Calculated properties

compound & space group & method & heat of formation [eV atom⁻¹] \\
\hline
Ag$_{2}$MnSe$_{3}$S & No. 11 & r²SCAN+rVV10 & -0.25 \\